DFT results

DFT (r2SCAN) run on LiNbOsPb [F-43m, No. 216] finished: electron effective mass = 0.42 m_e
DFT (r2SCAN) run on Cs₂Sr₂BiAs [P4mm, No. 99] finished: electron effective mass = 0.21 m_e
BEEF-vdW run on Pb₂Sn₂HgSe₅ [Cm, No. 8] (remark: doubtful) finished: electron effective mass = 0.23 m_e
hybrid DFT (HSE06) run on CuHg₂AlSe₃S [Cm, No. 8] finished: electron effective mass = 0.10 m_e
DFT (LDA) run on KNa₃H₂O₂Cl₂ [Pm, No. 6] finished: electron effective mass = 0.41 m_e
optPBE-vdW run on CdZnAl2In2O8 [Cm] finished: electron effective mass = 0.23 m_e
DFT (LDA) run on Pb₃CdSSe₃ [Imm2, No. 44] (remark: doubtful) finished: electron effective mass = 0.17 m_e
DFT (PBEsol) run on BaSrZnAsSb [Pm] (remark: doubtful: the gap is so narrow that the bands may be inverted) finished: electron effective mass = 0.60 m_e
DFT (LDA) run on RbYSnBr₆ [P312, No. 149] (remark: doubtful) finished: electron effective mass = 1.46 m_e
rev-vdW-DF2 run on Sc2Se3 [R-3m] finished: electron effective mass = 0.58 m_e
DFT (r2SCAN) run on ScZnPO [P4/nmm, No. 129] finished: electron effective mass = 1.25 m_e
DFT (PBEsol) run on SrMgS₂O₈ [P-3m1, No. 164] finished: electron effective mass = 0.52 m_e
r2SCAN+D3(BJ) run on Sc2BiSbSe4Te2 [Cm] (remark: doubtful) finished: electron effective mass = 1.05 m_e
hybrid DFT (HSE06) run on LiZnH₃ [R-3c, No. 167] finished: electron effective mass = 0.42 m_e
DFT (r2SCAN) run on Al₇NP₆ [I-4m2, No. 119] (remark: doubtful) finished: electron effective mass = 0.43 m_e
DFT (r2SCAN) run on HfTi₂GeC₄ [P3m1, No. 156] finished: electron effective mass = 0.53 m_e
r2SCAN+SOC run on MgZnSn₂P₃Sb [P1, No. 1] (remark: doubtful) finished: electron effective mass = 0.10 m_e
DFT (PBEsol) run on LaSc₂O₄I [P4/mmm, No. 123] finished: electron effective mass = 0.74 m_e
DFT (PBEsol) run on SbAsO₄ [I4₁/a, No. 88] finished: electron effective mass = 0.57 m_e
hybrid DFT (HSE06) run on Al₂B₆N₅P₃ [P3m1, No. 156] (remark: doubtful) finished: electron effective mass = 0.72 m_e
SOGGA run on ReAlSn [I4mm, No. 107] (remark: doubtful: the gap is so narrow that the bands may be inverted) finished: electron effective mass = 0.39 m_e
DFT (r2SCAN) run on CsKBaMnBr₆ [P3m1, No. 156] finished: electron effective mass = 1.36 m_e
DFT (PBEsol) run on BaAs₂B₂O₇ [R32, No. 155] finished: electron effective mass = 0.88 m_e
DFT (PBEsol) run on Al₅AgSe₈ [F-43m, No. 216] finished: electron effective mass = 0.10 m_e
rVV10 run on Ba₃SrTe₂Br₄ [Pm, No. 6] (remark: doubtful) finished: electron effective mass = 0.57 m_e
DFT (r2SCAN) run on Sr8N4Se [F-43m] (remark: doubtful) finished: electron effective mass = 1.15 m_e
BEEF-vdW run on Li2ZnSnTe4 [I-42m] (remark: doubtful) finished: electron effective mass = 0.13 m_e
DFT (LDA) run on Cd2MgZnS2Se2 [Pm] finished: electron effective mass = 0.12 m_e
r2SCAN+D3(BJ) run on SrBi₂HfO₆ [R3, No. 146] finished: electron effective mass = 1.04 m_e
SG4 run on LiNbO3-type MgTiO3 [R3c] finished: electron effective mass = 1.90 m_e
DFT (PBEsol) run on CaTiV₂O₈ [I-4m2, No. 119] finished: electron effective mass = 1.03 m_e
MS0 run on RbH₂PO₃S [Cm, No. 8] finished: electron effective mass = 0.45 m_e